First-principles data

Crystal & Case & Method & Remark & Result \\
\hline
(111) surface of TiN with a full NH overlayer where the next nitrogen layer would lie & Ti atom (in C7H13N2Ti; bonded to 2 N and 5 C, and to N of the surface) of the adsorbed product of the step N-Ti(C5H5)(NMe2)2* + NH3 → N-Ti(C5H5)(NH2)(NMe2)* + HNMe2 (earlier: TiCp(NMe2)3 binds at N-H and loses NMe2 as HNMe2), 1.08 nm⁻² coverage & PBEsol ΔSCF on r2SCAN+rVV10 geometries & its lab check passed, but had no case like this; an idealized termination; the product may have lower forms; less sure for a transition metal in a compound & Ti 2p3/2 core-level shift with respect to the substrate line 0.86 eV \\
bare, unpassivated (001) surface of the C54 polymorph of TiSi2 & surface Ti atom (bonded to 7 Si, and to O and C of the adsorbate; level with the adsorbate-free surface's top heavy atom) beside reacted Mo(CO)6 (split into C6MoO5 (on Si and Ti) and O (on Si and Ti)), 0.64 nm⁻² coverage & r2SCAN ΔSCF on r2SCAN+rVV10 geometries & its lab check passed, but had no case like this; the thin slab distorts; the surface is metastable, as it has a lower form; other products may be lower & Ti 2p3/2 core-level shift with respect to the substrate line 0.67 eV; initial-state contribution to the Ti 2p3/2 core-level shift relative to the substrate peak 1.07 eV; core-hole screening contribution to the Ti 2p3/2 BE shift relative to the substrate signal -0.40 eV \\
anatase TiO2(101) fluorinated to 5.2 terminal and 5.2 bridging F per nm² & surface Ti atom (bonded to F and 4 O, and to O of the adsorbate; 1.8 Å below the adsorbate-free surface's top heavy atom) beside reacted MoO2Cl2 (turned into Cl2FMoO2 (with F from the slab, on F and Ti)), 0.86 nm⁻² coverage & r2SCAN ΔSCF on r2SCAN+rVV10 geometries & its lab check passed, but had no case like this; other products may be lower; less sure, as electrons probably drifted into a level that the hole pulls down; less sure for a transition metal in a compound & Ti 2p3/2 core-level shift with respect to the substrate line 0.26 eV; core-hole screening contribution to the Ti 2p3/2 BE shift relative to the substrate signal 0.18 eV \\